According to HSE06, monoclinic F2MnO (P21/c) (remark: doubtful) has a computed band gap of 1.00 eV.
According to EV93, the monoclinic zirconium(IV) sulfide (100) surface (P21/m) (slab thickness = 9.6 Å) has a computed band gap of 1.37 eV. Experimentally, ZrS2 (P-3m1) has a band gap of 1.68 eV (n-type).
At the HSE06 level, a slab cut parallel to the (010) plane of BaIn5Rh2 (thickness t ≈ 8 Å (ordered-cell indices), Ga substitution at the outermost In sites) shows a computed band gap of 0.00 eV.
At the LDA level, the monoclinic Pb4Se5Sn (100) surface (C2/m) (slab thickness = 12.4 Å) shows a computed band gap of 0.69 eV.
According to PBEsol, cubic GaSc3 (Pm-3m) has a computed band gap of 0.00 eV.
At the HSE06 level, monoclinic GeSi2 (P21/m) shows a computed band gap of 1.02 eV.
At the PBEsol+DMFT level, monoclinic HfMg3Mn2N6 (C2/m) (remark: not the ground state) shows a computed band gap of 1.50 eV.
At the HSE06 level, the rhombohedral vanadium aluminum carbide (11-20) surface (R3m) (slab thickness = 4.3 Å) shows a computed band gap of 0.00 eV. Experiment gives bulk V2AlC (MAX phase, P63/mmc) a band gap of 0 eV (a metal, no gap).